Computed values

| Formula | Symmetry | Method | Average altermagnetic splitting ⟨ΔE⟩ from HSE06 [eV] |
|---|---|---|---|
| IrFeBr$_6$ | P$\bar{3}$1c | a test of r2SCAN+U+rVV10's magnetic order (no splitting calculated) | 0.000 |